DFT results

With RPBE+D4, we obtain for interfacial C in a coherent heterostructure of Cu(111) and two h-BN layers (Γ = 1/0.66 atoms/nm², 1:1 interface supercell, twisted by 0°, BN lattice strained 0.7% and 0.7%) (remark: the same calculation in r2SCAN missed its lab check; an idealized interface, with no sites tried inside the BN; includes a transfer of charge that parted faces wouldn't have) a Rice-Wang change in the work of separation per solute atom (negative if embrittling) (solute on the BN fracture surface) of 4.02 eV.
Calculations on Co substituting for Al at the coincidence interface of Al-terminated θ-CuAl2(001) with Ti(0001) (area per solute 1.08 nm², surface cell ratio 3:15, relative rotation 15°, residual Ti strain 0.1% / -3.6%) with RPBE (remark: the same calculation in r2SCAN missed its lab check; an idealized interface, with no sites tried inside the Ti; the partner has distorted; may depend strongly on the coverage; the interface was relaxed in a higher electronic state; the conductor would break within itself first; the fracture surfaces are metastable) yield a Rice-Wang change in the work of separation per solute atom (negative if embrittling) (solute on the CuAl2 fracture surface) of 0.61 eV.